Co2TeO3 (space group C2/c) (at T = 600 K) was studied in r2SCAN+U, where its cutoff frequency for 50% of the phonon heat transport in 100 nm grains equals 49 1/cm and its cutoff frequency for 90% of the phonon heat transport in 100 nm grains equals 157 1/cm.
Within r2SCAN+U, CoSiF6 (space group R-3) (at T = 600 K) is found to have a cubic force at classical thermal amplitudes (% of harmonic) of 21, a four-phonon share of heat-carrying phonon scattering in per cent of 24 and an off-diagonal contribution to lattice thermal conductivity in percent of 15.
Within r2SCAN+rVV10, Cs2KAs (space group P6_3/mmc) (at T = 300 K) is found to have a grain-interior phonon thermal conductivity parallel to a at 100 nm grain size of 0.45 W m-1 K-1, an intragrain lattice thermal conductivity along b for a grain size of 100 nm of 0.45 W m-1 K-1 and a lattice thermal conductivity along the c axis within a single 100 nm grain of 0.52 W m-1 K-1.
Within r2SCAN+SOC, p-type carriers in CdIn2GeN4 (space group I-42m) (remark: The undoped crystal's own electrons and holes change the coefficient by 10 μV/K or more up to 10¹⁹ per cm³ at 600 K and up to 10²⁰ at 900 K, and the second set's often at heavier doping and lower temperature too. Those values, of which some even have their sign reversed, hang on the gap, and on giving electrons and holes the same relaxation time. r2SCAN usually makes a gap too narrow. HSE06 gives these bands a gap of 1.16 eV) is found to have a Seebeck coefficient S at T = 600 K and doping concentration 1e+18 cm⁻³ of 66 μV/K, a Seebeck coefficient S at T = 600 K and doping concentration 1e+19 cm⁻³ of 563 μV/K, a Seebeck coefficient S at T = 600 K and doping concentration 1e+20 cm⁻³ of 387 μV/K and a Seebeck coefficient S at T = 600 K and doping concentration 1e+21 cm⁻³ of 202 μV/K.